Computed values

At the LAK on r2SCAN geometries level, a Zn atom (bonded to 4 O; 3.10 Å from the defect) at interstitial H (charge -1; as H on metal; nearest metals Ga at 1.6 Å, Zn at 2.3 Å, Zn at 2.4 Å, Ga at 2.7 Å and Zn at 3.1 Å) in amorphous oxide with a metal composition of In:Ga:Zn = 1:3:2 (remark: such values missed their lab check; a learned potential made the glass; usually not the lowest form at this charge) shows a quadrupole coupling C_Q of ⁶⁷Zn of 20.8 MHz. According to HSE06 on r2SCAN geometries, a Zn atom (bonded to 4 O at 1.92 to 2.02 Å) in amorphous In-Zn oxide (In:Zn = 1:2) (defect-free, quenched sample 6) (remark: such values missed their lab check; a learned potential made the glass) has a quadrupole coupling C_Q of ⁶⁷Zn of -16.2 MHz. At the LAK on r2SCAN geometries level, a Zn atom (bonded to 4 O; 2.70 Å from the defect) at interstitial H (charge -1; as a hydroxyl; nearest metals Ga at 2.5 Å, Zn at 2.6 Å, Zn at 2.7 Å, Ga at 2.7 Å and Ga at 3.6 Å) in non-crystalline Ga-Zn oxide of metal composition Ga:Zn = 1:1 (remark: such values missed their lab check; a learned potential made the glass; metals trap two of the electrons; includes a lasting rearrangement of the glass) shows a quadrupole coupling C_Q of ⁶⁷Zn of -18.3 MHz. According to HSE06 on r2SCAN geometries, a Zn atom (bonded to 4 O at 1.92 to 2.05 Å) (the lower in coupling of 2 such) in amorphous In-Ga-Zn oxide (In:Ga:Zn = 1:1:4) (defect-free, quenched sample 5) (remark: such values missed their lab check; a learned potential made the glass) has a quadrupole coupling C_Q of ⁶⁷Zn of -17.2 MHz. According to LAK on r2SCAN geometries, a Zn atom (bonded to 4 O; 2.98 Å from the defect) at an O vacancy (charge 0; the missing O was bonded to 2 In and 2 Zn; nearest metals In at 1.5 Å, In at 2.0 Å, Zn at 2.5 Å, Zn at 2.9 Å and Zn at 3.0 Å) in non-crystalline In-Zn oxide of metal composition In:Zn = 1:3 (remark: such values missed their lab check; a learned potential made the glass; includes a lasting rearrangement of the glass) has a quadrupole coupling C_Q of ⁶⁷Zn of 25.1 MHz. At the DFT-r2SCAN level, a Zn atom (bonded to 5 O at 1.97 to 2.26 Å) in amorphous oxide with a metal composition of In:Ga:Zn = 5:1:3 (quenched sample no. 6, free of defects) (remark: such values missed their lab check; a learned potential made the glass) shows a quadrupole coupling C_Q of ⁶⁷Zn of 22.4 MHz and a field-gradient asymmetry η of 0.29. According to DFT-r2SCAN, a Zn atom (bonded to 4 O; 3.91 Å from the defect) at interstitial H (charge -1; as H on metal; nearest metals In at 1.8 Å, In at 2.2 Å, Zn at 2.4 Å, Ga at 3.1 Å and Ga at 3.3 Å) in amorphous InGaZnO4 (remark: such values missed their lab check; a learned potential made the glass; usually not the lowest form at this charge; includes a lasting rearrangement of the glass) has a quadrupole coupling C_Q of ⁶⁷Zn of 25.0 MHz and a field-gradient asymmetry η of 0.57. According to DFT-r2SCAN, a Zn atom (neighbours O at 1.93, 1.95 and 2.07 Å; H at 1.68 Å; nearest metal Ga at 3.03 Å; 1.68 Å from the defect) at an O vacancy holding one H (charge -1; as H on metal; the missing O was bonded to 2 In, 1 Ga and 1 Zn; nearest metals In at 1.7 Å, Ga at 1.8 Å, Zn at 2.3 Å, In at 2.5 Å and Zn at 3.8 Å) in amorphous oxide with a metal composition of In:Ga:Zn = 4:1:1 (remark: such values missed their lab check; a learned potential made the glass; metals trap two of the electrons, and in HSE06 such forms are almost never as stable as charge +1) has a quadrupole coupling C_Q of ⁶⁷Zn of -22.3 MHz and a field-gradient asymmetry η of 0.29. According to DFT-r2SCAN, a Zn atom (bonded to 5 O at 1.97 to 2.19 Å) in amorphous oxide with a metal composition of In:Ga:Zn = 1:2:1 (quenched sample no. 5, free of defects) (remark: such values missed their lab check; a learned potential made the glass) has a quadrupole coupling C_Q of ⁶⁷Zn of 14.0 MHz and a field-gradient asymmetry η of 0.88. According to DFT-r2SCAN, a Zn atom (bonded to 4 O at 1.91 to 2.15 Å) in amorphous oxide with a metal composition of In:Ga:Zn = 1:4:1 (quenched sample no. 8, free of defects) (remark: such values missed their lab check; a learned potential made the glass) has a quadrupole coupling C_Q of ⁶⁷Zn of 34.8 MHz and a field-gradient asymmetry η of 0.47. According to DFT-r2SCAN, a Zn atom (bonded to 4 O; 3.05 Å from the defect) at interstitial H (charge +1; as a hydroxyl; nearest metals Zn at 2.4 Å, Zn at 2.4 Å, Zn at 2.5 Å, Zn at 2.8 Å and Zn at 2.8 Å) in non-crystalline In-Zn oxide of metal composition In:Zn = 1:5 (remark: such values missed their lab check; a learned potential made the glass) has a quadrupole coupling C_Q of ⁶⁷Zn of 29.2 MHz and a field-gradient asymmetry η of 0.59. According to HSE06 on r2SCAN geometries, a Zn atom (bonded to 4 O; 3.03 Å from the defect) at interstitial H (charge +1; as a hydroxyl; nearest metals In at 2.5 Å, In at 2.6 Å, Ga at 2.6 Å, Zn at 2.7 Å and In at 2.7 Å) in amorphous In-Ga-Zn oxide (In:Ga:Zn = 2:1:3) (remark: such values missed their lab check; a learned potential made the glass) has a quadrupole coupling C_Q of ⁶⁷Zn of 20.2 MHz. According to HSE06 on r2SCAN geometries, a Zn atom (bonded to 4 O; 2.72 Å from the defect) at an O vacancy (charge 0; the missing O was bonded to 1 Ga and 3 Zn; nearest metals Ga at 1.5 Å, Zn at 1.6 Å, Zn at 2.7 Å, Zn at 2.8 Å and Zn at 3.1 Å) in non-crystalline Ga-Zn oxide of metal composition Ga:Zn = 1:5 (remark: such values missed their lab check; a learned potential made the glass) has a quadrupole coupling C_Q of ⁶⁷Zn of 37.3 MHz. According to HSE06 on r2SCAN geometries, a Zn atom (bonded to 4 O; 3.42 Å from the defect) at an O vacancy with one H 2.5 Å away (charge -1; as H on metal; the missing O was bonded to 2 Ga and 1 Zn; the metals nearest to the vacant site are Ga at 1.4 Å, Zn at 1.6 Å, Ga at 2.9 Å, Ga at 3.4 Å and Zn at 3.4 Å) in amorphous In-Ga-Zn oxide (In:Ga:Zn = 2:3:1) (remark: such values missed their lab check; a learned potential made the glass; metals trap two of the electrons, and in HSE06 such forms are almost never as stable as charge +1) has a quadrupole coupling C_Q of ⁶⁷Zn of 17.1 MHz. At the HSE06 on r2SCAN geometries level, a Zn atom (bonded to 5 O; 3.88 Å from the defect) at an O vacancy holding two H (charge 0; as two H on metals; the missing O was bonded to 2 Ga and 1 Zn; nearest metals Zn at 1.7 Å, Ga at 2.3 Å, Ga at 2.3 Å, Zn at 3.4 Å and Ga at 3.4 Å) in amorphous Ga-Zn oxide (Ga:Zn = 1:2) (remark: such values missed their lab check; a learned potential made the glass; the sign means little, as η is near 1) shows a quadrupole coupling C_Q of ⁶⁷Zn of 19.2 MHz. According to LAK on r2SCAN geometries, a Zn atom (bonded to 4 O; 2.21 Å from the defect) at an O vacancy (charge +2; the missing O was bonded to 2 Ga and 2 Zn; nearest metals Ga at 2.1 Å, Zn at 2.2 Å, Ga at 2.4 Å, Ga at 3.5 Å and Zn at 3.5 Å) in non-crystalline Ga-Zn oxide of metal composition Ga:Zn = 2:1 (remark: such values missed their lab check; a learned potential made the glass; includes a lasting rearrangement of the glass) has a quadrupole coupling C_Q of ⁶⁷Zn of 30.2 MHz. At the HSE06 on r2SCAN geometries level, a Zn atom (neighbours O at 1.92, 1.97, 2.00 and 2.21 Å; nearest metal Zn at 2.91 Å; 2.33 Å from the defect) at interstitial H (charge +1; as a hydroxyl; nearest metals Zn at 2.3 Å, Zn at 2.4 Å, Ga at 2.8 Å, Zn at 3.1 Å and Ga at 3.2 Å) in amorphous oxide with a metal composition of In:Ga:Zn = 1:1:2 (remark: such values missed their lab check; a learned potential made the glass) shows a quadrupole coupling C_Q of ⁶⁷Zn of 28.4 MHz and a field-gradient asymmetry η of 0.52. According to HSE06 on r2SCAN geometries, a Zn atom (bonded to 4 O; 3.02 Å from the defect) at interstitial H (charge -1; as a hydroxyl; nearest metals Zn at 2.4 Å, In at 2.5 Å, Zn at 2.6 Å, Zn at 3.0 Å and In at 3.0 Å) in amorphous oxide with a metal composition of In:Ga:Zn = 2:1:2 (remark: such values missed their lab check; a learned potential made the glass; it may ionize in a larger cell; metals trap two of the electrons, and in HSE06 such forms are almost never as stable as charge +1; includes a lasting rearrangement of the glass; the sign means little, as η is near 1) has a quadrupole coupling C_Q of ⁶⁷Zn of -17.8 MHz. According to DFT-r2SCAN, a Zn atom (bonded to 4 O; 2.90 Å from the defect) at an O vacancy (charge +2; the missing O was bonded to 3 In and 1 Zn; nearest metals In at 2.2 Å, In at 2.4 Å, Zn at 2.7 Å, In at 2.7 Å and Zn at 2.9 Å) in amorphous oxide with a metal composition of In:Ga:Zn = 3:1:1 (remark: such values missed their lab check; a learned potential made the glass) has a quadrupole coupling C_Q of ⁶⁷Zn of 20.3 MHz and a field-gradient asymmetry η of 0.77. According to LAK on r2SCAN geometries, a Zn atom (neighbours O at 1.95, 2.04, 2.05, 2.11 and 2.45 Å; H at 1.97 Å; nearest metal Zn at 2.72 Å; 1.97 Å from the defect) at interstitial H (charge -1; as H on metal; nearest metals Zn at 2.0 Å, In at 2.0 Å, Zn at 2.0 Å, Zn at 2.3 Å and Zn at 3.1 Å) in non-crystalline In-Zn oxide of metal composition In:Zn = 2:1 (remark: such values missed their lab check; a learned potential made the glass; it may ionize in a larger cell; usually not the lowest form at this charge) has a quadrupole coupling C_Q of ⁶⁷Zn of -20.6 MHz and a field-gradient asymmetry η of 0.61. According to HSE06 on r2SCAN geometries, a Zn atom (bonded to 4 O; to 5 O without the defect; 2.25 Å from the defect) at interstitial H (charge -1; as a hydroxyl; nearest metals Zn at 2.2 Å, Zn at 2.4 Å, In at 2.5 Å, Zn at 2.7 Å and In at 2.7 Å) in amorphous oxide with a metal composition of In:Ga:Zn = 5:1:6 (remark: such values missed their lab check; a learned potential made the glass; it may ionize in a larger cell; metals trap two of the electrons, and in HSE06 such forms are almost never as stable as charge +1) has a quadrupole coupling C_Q of ⁶⁷Zn of 21.7 MHz. According to LAK on r2SCAN geometries, a Zn atom (bonded to 4 O; 2.74 Å from the defect) at an O vacancy holding two H (charge +2; as one H on metal and a hydroxyl; the missing O was bonded to 2 Ga and 1 Zn; nearest metals Ga at 1.8 Å, Ga at 1.9 Å, Zn at 2.6 Å, Zn at 3.2 Å and Ga at 3.4 Å) in amorphous oxide with a metal composition of In:Ga:Zn = 1:3:6 (remark: such values missed their lab check; a learned potential made the glass) has a quadrupole coupling C_Q of ⁶⁷Zn of 19.3 MHz.